DFT results

Q: What does AM05 give for Al4SbAs3 [P21] (remark: doubtful: the gap is so narrow that the bands may be crossed or inverted)?
A: The calculated VBM–CBM gap is 0.13 eV.